Simulation summary

## bare Cu(111) surface, ordered monolayer of the phosphonic acid C10H6F17O3P (R-PO(OH)2 → RPO3H* + ½ H2, R = 1H,1H,2H,2H-perfluorodecyl), 1-molecule cell, 2.6 molecules/nm²
rev-vdW-DF2 results
number of gauche torsions along the tails, N_g: 0 per cell
mean number of adsorbate–substrate bonds: 4 per molecule
average distance from the adsorbate's O to the surface Cu atoms it is bonded to: 2.24 angstrom